At the DFT (r2SCAN) level, Zr substituting for Ti in TiWCN [P3m1] (11.1% Zr) shows a DOS near E_F (about ±0.4 eV) of 0.297 states/eV per atom, a spin polarisation in the vicinity of the Fermi level of -10.82 % and a maximum local spin moment of 0.692 μ_B.

At the DFT (LDA) level, Pt2Mo-type VNi2 shows a DOS near E_F (about ±0.4 eV) of 0.812 states/eV per atom.